Simulation summary

bare amorphous Al2O3, reaction Ru(EtCp)2 → Ru(EtCp)* + EtCp* (Ru(EtCp)2 = bis(ethylcyclopentadienyl)ruthenium), 1.11 nm² cell, gas at 10 Pa / transition-state theory on rev-vdW-DF2//r2SCAN+rVV10 (remark: this method missed its lab check on sticking probabilities; includes a rearrangement of the surface; one patch of a glass that a learned potential made; the product can fall back, so it assumes a further step that takes 1 s; the saddle covers only part of the step) / log10 of the net rate per site in s⁻¹ at 150 °C, ignoring competing reactions -20.4 / log10 of the net rate per site in s⁻¹ at 250 °C, ignoring competing reactions -17.0 / log10 of the net rate per site in s⁻¹ at 350 °C, ignoring competing reactions -16.4 / log10 of the net rate per site in s⁻¹ at 450 °C, ignoring competing reactions -16.0
amorphous SiO2 with 4.1 OH per nm², reaction O-H* + Hf(NMe2)4 → O-Hf(NMe2)3* + HNMe2 (Hf(NMe2)4 = tetrakis(dimethylamido)hafnium) at a full inhibitor layer of CF3COOH (bound by CF3COOH + OH* → C2O2F3* + H2O; 3.4 per nm²), less one molecule per cell,, 1.45 nm² cell, gas at 10 Pa / transition-state theory on HSE06-D3(BJ)//r2SCAN+rVV10 (remark: not checked against measurements; from a constrained structure, not a true saddle; one patch of a glass that a learned potential made; the slab has a lower form; with estimated vibrations) / log10 of the net rate per site in s⁻¹ at 150 °C, ignoring competing reactions -5.8 / log10 of the net rate per site in s⁻¹ at 250 °C, ignoring competing reactions -5.7 / log10 of the net rate per site in s⁻¹ at 350 °C, ignoring competing reactions -5.6
bare Mo(110), reaction MoO2Cl2 → MoO2Cl* + Cl* at a full inhibitor layer of (diethylamino)trimethylsilane (bound by SiMe3(NEt2) → C4H10N* + SiC3H9*; 1.3 per nm²), 1.54 nm² cell, gas at 10 Pa / transition-state theory on r2SCAN+rVV10 (remark: not checked against measurements; a lower path may exist; from a constrained structure, not a true saddle; the inhibitors move aside, over an unknown barrier; the top may be a constrained point on the way into the layer; with estimated vibrations) / log10 of the net rate per site in s⁻¹ at 250 °C, ignoring competing reactions 3.9 / log10 of the net rate per site in s⁻¹ at 400 °C, ignoring competing reactions 3.1 / log10 of the net rate per site in s⁻¹ at 550 °C, ignoring competing reactions 2.5
clean (110) surface of tungsten, reaction [C5H4N]* + HfCp2Me2 → Me* + [C5H4N]Hf(C5H5)2Me* (HfCp2Me2 = bis(cyclopentadienyl)dimethylhafnium) at a full inhibitor layer of pyridine (bound by pyridine → C5H4N* + ½ H2; 4.7 per nm²), less one molecule per cell,, A = 1.48 nm², P = 10 Pa / transition-state theory on r2SCAN+rVV10 (remark: not checked against measurements; from a constrained structure, not a true saddle; the product can fall back, so it assumes a further step that takes 1 s; with estimated vibrations) / log10 of the net rate per site in s⁻¹ at 150 °C, ignoring competing reactions -9.4 / log10 of the net rate per site in s⁻¹ at 250 °C, ignoring competing reactions -9.3 / log10 of the net rate per site in s⁻¹ at 350 °C, ignoring competing reactions -10.4
clean (111) surface of copper, reaction [C4H9O3P]H* + Hf(NMe2)4 → [C4H9O3P]Hf(NMe2)3* + HNMe2 (Hf(NMe2)4 = tetrakis(dimethylamido)hafnium) at a full inhibitor layer of butylphosphonic acid (bound by BuPO3H2 → PC4H10O3* + ½ H2; 5.4 per nm²), A = 1.48 nm², P = 10 Pa / transition-state theory on r2SCAN+rVV10 (remark: not checked against measurements; from a constrained structure, not a true saddle; the final products' energy is unknown; with estimated vibrations) / log10 of the net rate per site in s⁻¹ at 150 °C, ignoring competing reactions -33.6 / log10 of the net rate per site in s⁻¹ at 250 °C, ignoring competing reactions -28.2 / log10 of the net rate per site in s⁻¹ at 350 °C, ignoring competing reactions -24.5
native oxide of molybdenum, modeled as amorphous MoO₃ with 4.1 OH per nm², reaction [C4H9O3P]H* + MoO2Cl2 → [C4H9O3P]MoO2Cl* + HCl at a full inhibitor layer of butylphosphonic acid (bound by BuPO3H2 + OH* → PC4H10O3* + H2O; 3.4 per nm²), A = 1.46 nm², P = 10 Pa / transition-state theory on optB88-vdW//r2SCAN+rVV10 (remark: not checked against measurements; a chelated product may be lower; from a constrained structure, not a true saddle; one patch of a glass that a learned potential made; with estimated vibrations) / log10 of the net rate per site in s⁻¹ at 250 °C, ignoring competing reactions 1.2 / log10 of the net rate per site in s⁻¹ at 400 °C, ignoring competing reactions 0.7 / log10 of the net rate per site in s⁻¹ at 550 °C, ignoring competing reactions 0.4
Si(100)-(2×1) with H-Si-Si-H surface dimers (one H per dimer atom), reaction Si-H* + B2H6 → Si-B2H5* + H2, A = 1.18 nm², P = 10 Pa / transition-state theory on ωB97M-V//r2SCAN+rVV10 (remark: r2SCAN+rVV10 missed its lab check on sticking probabilities; a lower path may exist; other bonds change too) / log10 of the net rate per site in s⁻¹ at 150 °C, ignoring competing reactions -15.9 / log10 of the net rate per site in s⁻¹ at 250 °C, ignoring competing reactions -12.4 / log10 of the net rate per site in s⁻¹ at 350 °C, ignoring competing reactions -10.0 / log10 of the net rate per site in s⁻¹ at 450 °C, ignoring competing reactions -8.2
non-crystalline HfO₂ with 6.7 surface OH groups per square nanometer, reaction HfCl4 → HfCl3* + Cl* at a full inhibitor layer of benzenethiol (bound by PhSH + OH* → C6H5S* + H2O; 4.2 per nm²), A = 1.19 nm², P = 10 Pa / transition-state theory on ωB97M-V//r2SCAN+rVV10 (remark: not checked against measurements; one patch of a glass that a learned potential made; the product can fall back, so it assumes a further step that takes 1 s; with estimated vibrations) / log10 of the net rate per site in s⁻¹ at 150 °C, ignoring competing reactions -13.9 / log10 of the net rate per site in s⁻¹ at 250 °C, ignoring competing reactions -13.8 / log10 of the net rate per site in s⁻¹ at 350 °C, ignoring competing reactions -13.7
clean TiN(100), reaction Mo(NtBu)2(NMe2)2 → Mo(NtBu)2(NMe2)* + NMe2* (Mo(NtBu)2(NMe2)2 = bis(tert-butylimido)bis(dimethylamido)molybdenum) at a full inhibitor layer of butylphosphonic acid (bound by BuPO3H2 → PC4H10O3* + ½ H2; 5.6 per nm²), A = 1.78 nm², P = 10 Pa / transition-state theory on optB88-vdW//r2SCAN+rVV10 (remark: not checked against measurements; a surface atom is drawn up, over an unknown barrier; from a constrained structure, not a true saddle; its electronic state is in doubt; the final products' energy is unknown; the inhibitors move aside, over an unknown barrier; with estimated vibrations) / log10 of the net rate per site in s⁻¹ at 150 °C, ignoring competing reactions -109.4 / log10 of the net rate per site in s⁻¹ at 250 °C, ignoring competing reactions -89.9 / log10 of the net rate per site in s⁻¹ at 350 °C, ignoring competing reactions -76.6
amorphous Si3N4 with 4.3 NH2 and 4.3 NH per nm², reaction N-H* + SiH4 → N-SiH3* + H2, 1.16 nm² cell, gas at 10 Pa / transition-state theory on HSE06-D3(BJ)//r2SCAN+rVV10 (remark: r2SCAN+rVV10 missed its lab check on sticking probabilities; its edge-sharing tetrahedra may be unusually reactive; one patch of a glass that a learned potential made; the saddle may be that of another motion; the slab has a lower form) / log10 of the net rate per site in s⁻¹ at 150 °C, ignoring competing reactions -11.7 / log10 of the net rate per site in s⁻¹ at 250 °C, ignoring competing reactions -9.4 / log10 of the net rate per site in s⁻¹ at 350 °C, ignoring competing reactions -7.8 / log10 of the net rate per site in s⁻¹ at 450 °C, ignoring competing reactions -6.6
clean (0001) surface of ruthenium, reaction Ru(dmbd)(CO)3 → Ru(dmbd)(CO)2* + CO* (Ru(dmbd)(CO)3 = tricarbonyl(2,3-dimethylbutadiene)ruthenium) at a full inhibitor layer of pyridine (bound by pyridine → pyridine*; 2.5 per nm²), A = 1.57 nm², P = 10 Pa / transition-state theory on r2SCAN+rVV10 (remark: not checked against measurements; from a constrained structure, not a true saddle; other bonds change too; the inhibitors move aside, over an unknown barrier; the rate leaves out the wait in a deeper state, so may be far too fast; the top may be a constrained point on the way into the layer; with estimated vibrations) / log10 of the net rate per site in s⁻¹ at 150 °C, ignoring competing reactions -17.6 / log10 of the net rate per site in s⁻¹ at 250 °C, ignoring competing reactions -14.8 / log10 of the net rate per site in s⁻¹ at 350 °C, ignoring competing reactions -12.8
Ge(100)-(2×1) with H-Ge-Ge-H surface dimers (one H per dimer atom), reaction Ge-H* + SiH2Cl2 → Ge-SiH2Cl* + HCl, A = 1.28 nm², P = 10 Pa / transition-state theory on HSE06-D3(BJ)//r2SCAN+rVV10 (remark: r2SCAN+rVV10 missed its lab check on sticking probabilities; with estimated vibrations) / log10 of the net rate per site in s⁻¹ at 150 °C, ignoring competing reactions -14.4 / log10 of the net rate per site in s⁻¹ at 250 °C, ignoring competing reactions -11.5 / log10 of the net rate per site in s⁻¹ at 350 °C, ignoring competing reactions -9.5 / log10 of the net rate per site in s⁻¹ at 450 °C, ignoring competing reactions -8.1
clean RuO₂(110), reaction aniline → NHPh* + H* (by N-H scission), A = 1.18 nm², P = 10 Pa / transition-state theory on r2SCAN+rVV10 (remark: this method missed its lab check on sticking probabilities; r2SCAN+rVV10's magnetism here may be an artefact; the product can fall back, so it assumes a further step that takes 1 s) / log10 of the net rate per site in s⁻¹ at 150 °C, ignoring competing reactions -0.3 / log10 of the net rate per site in s⁻¹ at 250 °C, ignoring competing reactions -0.2 / log10 of the net rate per site in s⁻¹ at 350 °C, ignoring competing reactions -0.1 / log10 of the net rate per site in s⁻¹ at 450 °C, ignoring competing reactions -0.1
non-crystalline Ta₂O₅ with 4.7 surface OH groups per square nanometer, reaction O-[C3H9Si]* + MoCl5 → O-MoCl4* + [C3H9Si]Cl at a full inhibitor layer of (dimethylamino)trimethylsilane (bound by SiMe3(NMe2) + H* → SiC3H9* + C2H7N; 3.9 per nm²), A = 1.27 nm², P = 10 Pa / transition-state theory on HSE06-D3(BJ)//r2SCAN+rVV10 (remark: not checked against measurements; a higher saddle may lie on the way; an unconfirmed saddle; one patch of a glass that a learned potential made; other bonds change too; the slab has a lower form; with estimated vibrations) / log10 of the net rate per site in s⁻¹ at 250 °C, ignoring competing reactions -21.3 / log10 of the net rate per site in s⁻¹ at 400 °C, ignoring competing reactions -16.5 / log10 of the net rate per site in s⁻¹ at 550 °C, ignoring competing reactions -13.5
non-crystalline TiO₂ with 4.1 surface OH groups per square nanometer, reaction C4H12NOSi* + H* → C4H13NOSi at a full inhibitor layer of bis(dimethylamino)dimethylsilane (bound by SiMe2(NMe2)2 + H* → SiC4H12N* + C2H7N; 2.0 per nm²), supercell area of 1.46 nm² / transition-state theory on optB88-vdW//r2SCAN+rVV10 (remark: r2SCAN+rVV10 missed its lab check on layers' densities and losses; a higher saddle may lie on the way; one patch of a glass that a learned potential made; the loss may only thin the layer) / log10 of the net rate per site in s⁻¹ at 150 °C, ignoring competing reactions 1.8 / log10 of the net rate per site in s⁻¹ at 250 °C, ignoring competing reactions 4.5 / log10 of the net rate per site in s⁻¹ at 350 °C, ignoring competing reactions 5.7 / log10 of the net rate per site in s⁻¹ at 450 °C, ignoring competing reactions 6.6
H/Si₀.₅Ge₀.₅(100)-(2×1) (two H per dimer, one on each atom), reaction Si-H* + HfCl4 → Si-Cl* + HfHCl3, A = 1.22 nm², P = 10 Pa / transition-state theory on optB88-vdW//r2SCAN+rVV10 (remark: r2SCAN+rVV10 missed its lab check on sticking probabilities; one random arrangement of the alloy) / log10 of the net rate per site in s⁻¹ at 150 °C, ignoring competing reactions -7.9 / log10 of the net rate per site in s⁻¹ at 250 °C, ignoring competing reactions -6.2 / log10 of the net rate per site in s⁻¹ at 350 °C, ignoring competing reactions -5.2 / log10 of the net rate per site in s⁻¹ at 450 °C, ignoring competing reactions -4.5